O_i in a-InGaZnO₄, site with a peroxide local minimum at q = 0, O–cation distances 2.16 Å (In) and 2.40 Å (In) at one end, 1.86 Å (Ga) and 2.24 Å (In) at the other by HISS (remark: a learned potential made the glass; not checked against measurements, and a related check on crystals missed; a single hole may be bound too weakly; one site in one model) → (0/−1) CTL below the CBM 1.21 eV, (−1/−2) CTL below the CBM 2.27 eV, (0/−1) CTL above the VBM 2.06 eV, (−1/−2) CTL above the VBM 1.01 eV